Compound & System & Method & Remark & Reaction threshold energy from thermochemistry at 0 K [eV] \\
\hline
gas-phase electron–ReO$_3$H collision process yielding the ReO$_2$H⁺ fragment ion, a neutral O atom and 2 free electrons & - & r2SCAN-D4//ωB97X-D3(BJ) & not checked against measurements & 16.25 \\
the gas-phase dissociative electron attachment e⁻ + GaMeF2 → GaMeF⁻ + F & - & r2SCAN-D4//ωB97X-D3(BJ) & not checked against measurements & 3.90 \\
dissociative attachment of a free electron to Sn(SiCl$_3$)Cl$_3$ (gas phase, products Sn(SiCl$_3$)Cl$_2$⁻ and Cl) & - & ωB97M-V//ωB97X-D3(BJ) & not checked against measurements & -0.26 \\
fragmentation of an isolated InCl$_3$(OH$_2$) molecule into InCl$_3$⁻ and H$_2$O upon electron attachment & - & r2SCAN-D4//ωB97X-D3(BJ) & not checked against measurements & -1.71 \\
gas-phase ion-pair formation e⁻ + AlH3(PMe3) → AlH2(PMe3)⁺ + H⁻ + e⁻ & - & CCSD(T)//ωB97X-D3(BJ) & not checked against measurements & 8.14 \\
gas-phase ion-pair formation e⁻ + AlMe(O2CH) → AlMe⁺ + O2CH⁻ + e⁻ & - & PBE0-D3(BJ)//ωB97X-D3(BJ) & not checked against measurements & 8.48 \\
fragmentation of an isolated MoCl$_4$(NH$_2$) molecule into MoCl$_4$⁻ and NH$_2$ upon electron attachment & - & r2SCAN-D4//ωB97X-D3(BJ) & not checked against measurements & -0.30 \\
the gas-phase dissociative ionization e⁻ + GaMe2(SiH3) → GaMe(SiH3) + CH3⁺ + 2 e⁻ & - & PBE0-D3(BJ)//ωB97X-D3(BJ) & not checked against measurements & 13.03 \\
ionizing electron–GaCl$_3$(OH$_2$) collision producing GaCl$_3$ + H$_2$O⁺ + 2e in the gas phase & - & ωB97M-V//ωB97X-D3(BJ) & not checked against measurements & 13.28 \\
gas-phase dissociative electron attachment e⁻ + Sn(OH)(dmap) → Sn(OH)⁻ + dmap & dmap: 1-dimethylamino-2-propoxo & ωB97M-V//ωB97X-D3(BJ) & not checked against measurements & 3.39 \\
gas-phase electron–RhI(CO)$_2$ collision process yielding the Rh(CO)$_2$⁺ fragment ion, a neutral I atom and 2 free electrons & - & ωB97M-V//ωB97X-D3(BJ) & not checked against measurements; a ground state's spin is unsure & 10.19 \\
gas-phase dissociative ionization e⁻ + HfCpF2 → HfCpF⁺ + F + 2 e⁻ & - & ωB97M-V//ωB97X-D3(BJ) & not checked against measurements & 13.22 \\
Fe⁺ + S + 2e⁻ channel of gas-phase FeS electron ionization & - & B2GP-PLYP-D3(BJ)//ωB97X-D3(BJ) & not checked against measurements; a ground state's spin is unsure & 10.64 \\
fragmentation of an isolated W(CO)$_5$ molecule into W(CO)$_4$⁻ and CO upon electron attachment & - & B2GP-PLYP-D3(BJ)//ωB97X-D3(BJ) & not checked against measurements & 0.01 \\
gas-phase dissociative electron attachment e⁻ + Mo(CO)3(PMe3) → Mo(CO)3⁻ + PMe3 & - & B2GP-PLYP-D3(BJ)//ωB97X-D3(BJ) & not checked against measurements & 0.67 \\
fragmentation of an isolated SeH(CF$_3$) molecule into SeH⁻ and CF$_3$ upon electron attachment & - & CCSD(T)//ωB97X-D3(BJ) & not checked against measurements & 0.59 \\
gas-phase dissociative electron attachment e⁻ + Nb(O)Me3 → Nb(O)Me2⁻ + CH3 & - & CCSD(T)//ωB97X-D3(BJ) & not checked against measurements; some of this molecule's thresholds have a large triples correction; a ground state's spin is unsure & 2.09 \\
the gas-phase dissociative electron attachment e⁻ + WO(NH2)2 → WO(NH2) + NH2⁻ & - & B2GP-PLYP-D3(BJ)//ωB97X-D3(BJ) & not checked against measurements & 4.08 \\
gas-phase electron–CHI collision process yielding the CH⁺ fragment ion, a neutral I atom and 2 free electrons & - & PBE0-D3(BJ)//ωB97X-D3(BJ) & a ground state's spin is unsure & 13.79 \\
gas-phase negative ion formation via e⁻ + CoOI → CoO + I⁻ & - & B2GP-PLYP-D3(BJ)//ωB97X-D3(BJ) & not checked against measurements; spin-contaminated & 0.61 \\
dissociative attachment of a free electron to CoH$_2$ (gas phase, products CoH⁻ and H) & - & ωB97M-V//ωB97X-D3(BJ) & not checked against measurements; a ground state's spin is unsure & 1.85 \\
Xe⁺ + F + 2e⁻ channel of gas-phase XeF electron ionization & - & CCSD(T)//ωB97X-D3(BJ) & not checked against measurements & 12.07 \\
the gas-phase dissociative ionization e⁻ + Se(SH)2 → Se(SH) + SH⁺ + 2 e⁻ & - & ωB97M-V//ωB97X-D3(BJ) & not checked against measurements & 12.53 \\
gas-phase negative ion formation via e⁻ + ReF$_5$ → ReF$_4$ + F⁻ & - & ωB97M-V//ωB97X-D3(BJ) & not checked against measurements & 0.71 \\